Calculated properties

Calculations on BH<sub>3</sub>* → BH<sub>2</sub>* + H* on Mo(110) precovered with 6.2 I/nm² (in-plane cell area 1.12 nm²) with rev-vdW-DF2 yield a TS B···H distance (bond cleavage) of 1.84 angstrom, a TS imaginary mode frequency with a frozen slab (absolute value) of 601 cm^-1, a q<sub>Bader</sub>(ads) at the TS of -0.88 e and a ZPE correction to the forward barrier of -0.11 eV.